TiRhZnAl [F-43m, no. 216] was studied in r²SCAN, where its interband ε2 at 0.5 eV equals 0.02, its interband ε2 at 0.75 eV equals 0.01, its interband ε2 at 1 eV equals 1.9, its interband ε2 at 1.25 eV equals 32, its interband ε2 at 1.5 eV equals 59 and its interband ε2 at 2 eV equals 28.

V6WAl [Pm-3, no. 200] was studied in r²SCAN, where its orbital-resolved DOS at EF for V 3d (eV⁻¹ per V atom) equals 0.99, its orbital-resolved DOS at EF for W 5d (eV⁻¹ per W atom) equals 0.44 and its orbital-resolved DOS at EF for Al 3p (eV⁻¹ per Al atom) equals 0.087.

silver hexachloroplatinate [R-3, no. 148] was studied in HSE06, where its computed minimum direct band gap equals 2.86 eV, its computed band gap with SOC equals 2.79 eV and its computed lowest direct bandgap including spin-orbit interaction equals 2.90 eV.

HfTiNbSn [P4mm, no. 99] was studied in r²SCAN, where its Ti–Nb nearest-neighbor distance equals 2.87 Å, its Hf–Nb nearest-neighbor distance equals 2.92 Å and its Ti–Sn nearest-neighbor distance equals 2.95 Å.

Sr2MgGa [P4/mmm] was studied in r²SCAN, where its hyperbolic spectral bandwidth Δ(ħω) equals 0.00 eV and its mean imaginary part of the interband dielectric function from 800 to 2500 nm equals 32.

CaCoSi [P4/nmm, no. 129] was studied in r²SCAN+rVV10, where its magnetization M equals 0.0 μB/atom.

Ba2ZrS4 [Pnma, no. 62] was studied in r²SCAN+rVV10 shifted to the HSE06 gap, where its direct absorption onset at α = 1 μm⁻¹ equals 3.65 eV, its computed onset energy in excess of the band gap Eg equals 0.42 eV, its direct absorption onset at α = 10 μm⁻¹ equals 3.90 eV, its linear absorption coefficient (direct transitions, 589 nm) equals 0.00 per μm and its photovoltaic efficiency limit of a 0.5 μm film from direct optical transitions equals 0.7 %.

AuGe2SiP4 [Fmm2, no. 42] was studied in r²SCAN, where its reflectivity (450 nm) equals 45 %, its reflectivity (550 nm) equals 41 %, its reflectivity (633 nm) equals 39 % and its reflectivity (650 nm) equals 38 %.